DFT results

Task: estimate the hybrid DFT (HSE06) result for the Os_Ga defect in zinc-blende GaP (total magnetic moment 0 μB for q = +1 and 1 μB for q = 0) (remark: such energies were too low in their lab check).
Answer: vertical emission energy if radiative (electron capture at charge +1) 1.09 eV, vertical photoionization energy (electron release from charge 0) 1.48 eV, vertical emission energy if radiative (hole capture at charge 0) 0.78 eV and vertical photoionization energy (hole release from charge +1) 1.17 eV